Calculated properties

At the r²SCAN level, the perfect bcc lattice of tungsten (pulled normal to (112) at 0 K with the lateral lattice held and no shear, in its smallest cell, which allows no slip) shows a mean lateral stress σ$_{lat}$ at the normal-stress peak, tension positive of 35.0 GPa. According to PBEsol ΔSCF on r2SCAN geometries, a substitutional Sc impurity at the Hf site paired with a substitutional La impurity at the Zr site in HfZrO$_{4}$ (Pc) (polar orthorhombic phase, Hf and Zr in alternate (001) planes, charge 0, atom: O with 1 O at 1.49 Å, 1 Sc at 2.14 Å, 1 Zr at 2.15 Å and 1 La at 2.55 Å, 2.1 Å from the defect) (remark: such values missed their lab check; less sure, as charge may have moved towards the hole) has an O 1s BE shift referenced to the same crystallographic site in the pristine host of 2.76 eV and a ΔE$_{B}$(O 1s) relative to the perfect-crystal O site average of 2.54 eV. According to LAK on r2SCAN geometries, an O atom (neighbours Ga at 1.87 Å (which has 5 O), Zn at 1.91 Å (5 O), In at 2.15 Å (4 O); 2.62 Å from the defect) at an O vacancy holding one H (charge 0; as H on metal; the missing O was bonded to 2 In and 1 Ga; nearest metals Ga at 2.0 Å, In at 2.1 Å, In at 2.2 Å, In at 3.2 Å and Zn at 3.3 Å) in amorphous InGaZnO_x (In/Ga/Zn molar ratio 1/2/1) (remark: a learned potential made the glass; it may ionize in a larger cell; this form is never the stable one in HSE06) has a site-projected s spin magnetisation (PAW sphere) of 0.003 electrons and a n$_{p}$↑ − n$_{p}$↓ within the atomic PAW sphere of 0.025 electrons. At the ωB97X-D3(BJ) level, the product complex of the gas-phase abstraction Zn(CH3)2 + O → Zn(CH2)(CH3) + OH (triplet) (remark: a structure keeps a stray imaginary mode) shows a distance between the C and H atoms whose bond is broken in the reaction of 4.15 Å, a Mayer bond order of the reaction's scissile C–H bond of 0.00, a distance between the O and H atoms that become bonded in the reaction of 0.96 Å and a Mayer bond index of the O-H bond that the reaction creates of 0.96. At the HSE06-D3(BJ)//r2SCAN+rVV10 level, the reaction Ga-N-H* + SiH2I2 → Ga-N-SiH2I* + HI (next cycle's ligand exchange; following N-H* + GaMe3 → N-GaMe2* + CH4 and then N-GaMe2* + NH3 → N-GaMe(NH2)* + CH4 and then N-GaMe(NH2)* + NH3 → N-Ga(NH2)2* + CH4; the grafted Ga is bonded to one N and one NH2 of the surface) on β-Si$_{3}$N$_{4}$(0001) slab with 6.0 NH$_{2}$ and 6.0 NH surface sites per nm² (1.50 nm² cell) (remark: not checked against measurements) shows an E$_{ads}$ before reaction (negative = bound) of -1.90 eV, an energy of the separated products relative to the separated reactants of -0.19 eV, an energy of the separated products relative to the separated reactants for the best site identified of -0.40 eV, a reaction energy ΔE$_{r}$ before product desorption, referenced to the separated reactants of -1.85 eV and a gaseous product desorption energy of 1.66 eV. At the rev-vdW-DF2 level, the band of the Ge-S stretch of S bonded to Ge and Mo (one mode per cell) at the reacting site after the step S-H* + MoO2Cl2 → S-MoO2Cl* + HCl on Ge(100)-(2×1), with one SH and one H on each dimer, and every SH on the same side of the row (1.3 nm² cell) (remark: the product may have lower forms) shows an avg. bond length (stretching bonds) of 2.322 Å. At the LDA on rescaled PBEsol geometries level, the open step edge parallel to [11-2] between (111) terraces of Co (Fm-3m) (unreconstructed, one layer high, from the vicinal (354) surface with terraces 9.8 Å wide) (remark: such dipoles came out smaller than the few measured ones) shows a step dipole per period along the edge (positive values lower the work function) of 0.416 D. According to r2SCAN with a full core hole, an O atom (neighbours Ga at 1.93 Å (which has 5 O), In at 2.11 Å (6 O), In at 2.18 Å (5 O); 1.87 Å from the defect) at an O vacancy (charge +2; the missing O was bonded to 3 In and 1 Ga; nearest metals Ga at 2.1 Å, In at 2.2 Å, In at 2.6 Å, In at 2.6 Å and Ga at 3.3 Å) in amorphous In-Ga oxide (In:Ga = 2:1) (1 eV broadening, energy scale calibrated to ZnO's measured peak) (remark: not checked against measurements; a learned potential made the glass) has an O K-edge absorption cross section at the 1st of 3 peaks of 1.08 Mb, an O K-edge XAS intensity at the top of peak 2 of 3 (as a cross section) of 0.71 Mb and a maximum cross-section of the 3rd of 3 peaks in the O K-edge absorption spectrum of 0.42 Mb. According to rev-vdW-DF2, AlH(CH3) adsorbed on Al/Ni-terminated NiAl(110) precovered with 3.0 Me-amd per nm² (1.64 nm² cell, Me-amd: N,N'-dimethylacetamidinate) (remark: this method missed its lab check on clean surfaces) has an E$_{f}$ relative to Al(s) and CH$_{4}$(g) of -0.41 eV. According to HISS, the O self-interstitial paired with H at an interstitial site in baddeleyite-type HfO$_{2}$ (net spin 1 μB at charge -2 and 0 μB at charge -3, in a metastable form at charge -2) (remark: one charge is never the lowest (negative U); the pair isn't bound at some charges; such values missed their lab check) has an E$_{em}$^vert (e⁻ capture, initial q = -2) of 0.99 eV and a vertical electron photoionization energy of the defect in charge state -3 of 4.89 eV. According to r2SCAN molecular dynamics, the recoil ejection of AlF from the surface of reconstructed a-Al$_{2}$O$_{3}$ surface with F (kick along the outward normal to the group AlF as a whole, which has 3 Al-O bonds to the surface and whose Al lies 1.40 Å below the highest atom, 1.11 nm² cell at 0 K, one trajectory after a recoil of 18.28 eV) (remark: a learned potential made the glass) has a local moment μ(AlF) (within atomic spheres, t = 62.06 fs) of 0.29 μB and a local moment μ(AlF) (within atomic spheres, t = 76.72 fs) of 0.15 μB. According to r²SCAN, a freestanding 0.95 nm (110) film of ScAl (Pm-3m) (4 atomic layers) (remark: this method missed its lab check on elements' work functions) has a workfunction ϕ of 3.46 eV.